When half-Heusler DyAuPb is calculated with HSE06, the undoped Seebeck coefficient with scattering by density of states (300 K) is -46 μV/K, the undoped Seebeck coefficient with scattering by density of states (600 K) is -31 μV/K and the undoped Seebeck coefficient with scattering by density of states (900 K) is -19 μV/K.
We ran r2SCAN on the 197Au Mössbauer spectrum of Sr₈RhAgAu₂ (P2/m, no. 10) and found that its quadrupole splitting (Au) is -0.24 mm/s, its field gradient Vzz (Au) is -2.23 ×10²¹ V/m² and its field gradient's asymmetry (Au) is 0.20.
We ran r2SCAN+rVV10 on YSe(100) [Fm3̄m] on top of NbAs(001) [I4₁md] (remark: the work of separation and contact potential missed their lab checks) and found that its work of separation is 1.35 J/m² and its contact potential is -1.23 eV.
When MgCo₆AsP₃ (Amm2, no. 38) is calculated with r2SCAN + spin-orbit coupling, the magnetic anisotropy constant is 0.049 MJ/m³ and the magnetic anisotropy energy is 0.0065 meV per magnetic atom.